Zr5NbC5 [C2/m] by isotropic Eliashberg theory in PBEsol => superconducting temperature by isotropic Eliashberg theory 0.2 K